First-principles data

perovskite CaTiO3:Mg,W (1 Mg_Ti + 1 W_Ti per 8 f.u.), lowest arrangement found, stress-free, space group P1, pseudocubic axes a ≤ b ≤ c, single domain at 0 K and fixed strain | r²SCAN+rVV10 with PBEsol's Born charges and ε∞ (remark: this method missed its lab check; functionals disagree over twofold along one direction; the cell is polar, so this may be a frozen ferroelectric's response; r2SCAN+rVV10 overestimates undoped CaTiO3's permittivity) | smallest principal value of the zero-frequency dielectric tensor: 109 | intermediate principal static dielectric constant: 139 | maximum static dielectric eigenvalue ε_max: 253